DFT results

Within a mean-field microkinetic model on r²SCAN+rVV10//rev-vdW-DF2 (worse than guessing on published processes), thermal ALD of Rh on Rh(111) from Rh(C2H4)2Cp, then O2, then NH3 (doses: 10 Pa for 2 s then 100 Pa for 10 s then 100 Pa for 10 s, with 5 s purges) (remark: this model missed its lab check; the model has no sink for the precursor's carbon, so any that stays limits growth; the slab's lower magnetic state isn't used; no growth of Rh, with solid C favoured; that may be false, as this functional puts deposition too far uphill) is found to have a net per-cycle Rh growth at 100 °C of 0.00 atoms/nm².
Within a mean-field microkinetic model on r²SCAN+rVV10//rev-vdW-DF2 (worse than guessing on published processes), the RhCl₃/SiH₃CH₃ thermal ALD process for RhSi on Si-terminated RhSi(011) (MnP type, b < a < c setting) (doses: 10 Pa for 2 s then 100 Pa for 10 s, with 5 s purges) (remark: this model missed its lab check; growth from the precursor alone may be false; saturation is unsure, as dense layers rebuild the surface; unlimited, CVD-like growth from an endless supply of gas, with solid C favoured; the amount may depend on the film's assumed reach) is found to have a net per-cycle Rh growth at 300 °C of 34 atoms/nm² and a net per-cycle Si growth at 300 °C of 45 atoms/nm².